With r2SCAN+rVV10, we obtain for perovskite SrHfO3:Bi,Li (1 Bi_Sr + 1 Li_Sr per 8 f.u.) (most stable configuration found, stress-free, Pm symmetry) (remark: not checked against measurements) a mean bond length of Sr of 2.664 Å, a shortest bond of Sr of 2.467 Å, an effective coordination number of Sr of 8.1, a largest displacement of Sr from its ideal site of 0.25 Å, a mean bond length of Bi of 2.397 Å and a shortest bond of Bi of 2.230 Å.
With r2SCAN-D4/SMD//B3LYP-D4, we obtain for the aqueous cleavage of the Zr-O bond of Zr(OH)F2-OZr(OH)3 (a cluster model of ZrO2) by OH⁻ (3 further explicit waters, etchant at 1 mol/L, hydrolysis) (remark: this method missed its lab check; includes the metal's uptake of water; the metal may hold too few waters; forms with a further bridge, which can be much lower, were left out) a Gibbs energy of the reactant complex relative to the separated reactants (25 °C) of -137.4 kJ/mol, a Gibbs energy of the transition state relative to the separated reactants (Zr-O breaks, 25 °C) of -83.5 kJ/mol and a Gibbs energy of the product complex relative to the separated reactants (25 °C) of -98.1 kJ/mol.
Calculations on wurtzite CdSe, space group P6₃mc (No. 186), doped with Ga at 2.78% of the Cd sites (4.9×10^20 cm^-3) (ordered neutral dopants, r2SCAN+rVV10 lattice parameters of the pristine host, spin-orbit coupling neglected) with TASK on r2SCAN geometries (remark: the same calculation in HSE06 missed its lab check) yield an optical effective mass along c (undoped host with as many electrons in rigid bands) of 0.311 m_e and an optical effective mass perpendicular to c (undoped host with as many electrons in rigid bands) of 0.357 m_e.
Calculations on the reaction Ni(CH3C(O)CHC(CH2)O)(acac)* → Ni(acac)* + CH3C(O)CHC(CH2)O* on Si-terminated NiSi2(111) (acac: acetylacetonate) with optB88-vdW//rev-vdW-DF2 (remark: the same calculation in rev-vdW-DF2 missed its lab check; the barrier may be far too high, as the path may not begin at the reactant's lowest pose) yield an activation barrier from the adsorbed reactant of 0.51 eV.